Calculated properties

When Rb2NpPuSe4 (space group P2/m) is calculated with DFT-HSE06, the computed band gap E_g is 1.6 eV.